Computed values

ensemble Monte Carlo (on r²SCAN's valleys corrected by HSE06) run on CuAu-ordered GaAlAs₂, bands: hse06, direction: fastest, kelvin: 300, field: 100, length: 50 finished: μ_e along the field (Monte Carlo) = 1600 cm²/(V s)
ensemble Monte Carlo (on r²SCAN's valleys corrected by HSE06) run on trigonal SrMg₂P₂ (No. 164) finished: μ_e along the field (Monte Carlo) = 150 cm²/(V s), electron ⟨E⟩ at 100 kV/cm = 0.078 eV, average electron velocity over the first 50 nm at 100 kV/cm = 0.99 10⁷ cm/s, v_drift (electrons, F = 100 kV/cm) = 1.05 10⁷ cm/s
ensemble Monte Carlo (on r²SCAN's valleys corrected by HSE06, with an input set by hand) run on MgGeP2 (I-42d), bands: hse06, direction: fastest, kelvin: 300, field: 100, length: 50, screening: 0.0169 (remark: with an input chosen by hand) finished: μ_e along the field (Monte Carlo) = 290 cm²/(V s)
ensemble Monte Carlo (on r²SCAN's valleys corrected by HSE06) run on β-PtO2 (Pnnm) finished: μ_e along the field (Monte Carlo) = 67 cm²/(V s), electron ⟨E⟩ at 20 kV/cm = 0.041 eV, average electron velocity over the first 50 nm at 20 kV/cm = 0.11 10⁷ cm/s, v_drift (electrons, F = 20 kV/cm) = 0.118 10⁷ cm/s
ensemble Monte Carlo (on r²SCAN's valleys corrected by HSE06) run on Zn2GeS4 (I-4), bands: hse06, direction: fastest, kelvin: 300, field: 100, length: 50 finished: μ_e along the field (Monte Carlo) = 280 cm²/(V s)